First-principles data

When As1 Cu1 Li2 in F-43m is calculated with DD-r²SCANH with spin-orbit coupling, the theoretical bandgap is 1.37 eV.